Calculated properties

compound & space group & case & functional & remark & result \\
\hline
Mg2GeSiO6 & P21/c & (010) surface, 10.1 Å film & rigid-ion Morse (force field) & - & specific surface energy 1.80 J/m2 \\
S4 Sn1 Ti1 & Imma & (110)-oriented surface, 7.5 Å film & WC & doubtful: it includes the strain energy of another functional's geometry & specific surface energy 0.35 J/m2 \\
In3 Ni7 & C2/m & (010)-oriented surface, 7.6 Å film & GGA-PBEsol & - & specific surface energy 1.77 J/m2 \\
Ba3Zn2Sn2Pb2 & Cm & - & HSE06 hybrid DFT & - & electronic DOS in a window of about ±0.4 eV centered on the Fermi energy 0.209 states/eV per atom; E$_{mix}$ (ref. Ba$_3$Zn$_2$Sn$_4$ and Ba$_3$Zn$_2$Pb$_4$, both C2/m) 5.612 meV per atom \\
Ti5Mo5Ge3Si3 & Cm & Hf substituting for Ti (next to 2 Ge, 2 Mo, 3 Si and 4 Ti), 1 in 10 & N12 & doubtful: it includes the strain energy of another functional's geometry & substitutional energy 0.14 eV \\
LaZr8 & I4/mmm & (001) surface, 6.8 Å film & HSE06 hybrid DFT & - & theoretical energy band gap 0.00 eV \\
Sr4Mn3ReSi4 & I-42m & - & PET-OMat-S (machine-learned potential) & doubtful: the cell and its end members may not have kept one structure & E$_{mix}$ (ref. SrMnSi and SrReSi, both P4/nmm) -17.42 meV per atom \\
MoPd4 & R-3m & (10-11) surface, 7.1 Å film & HSE06 hybrid DFT & - & theoretical energy band gap 0.00 eV \\
Ca2GeS4 & P21 & neutral Ca vacancy (site 1 of 2), 28-atom cell & HSE06 hybrid DFT & - & theoretical widest gap in the density of states around E$_F$ 3.382 eV; theoretical HOMO-LUMO energy gap ΔE$_{HL}$ 3.382 eV \\
Al3 V5 & I$\bar{4}$m2 & - & optPBE-vdW & - & electronic DOS in a window of about ±0.2 eV centered on the Fermi energy 0.724 states/eV per atom \\
CuC2N3 & Cmcm & Ir substituting for Cu, 16.7% Ir & rVV10 & - & total magnetic moment per cell 1.99 μB; max. atomic spin moment m$_s$ 0.834 μB \\
Ba1 Sn2 Te3 & P$\bar{1}$ & (010)-oriented surface, 14.0 Å film & r2SCAN meta-GGA & - & electron affinity χ 4.47 eV \\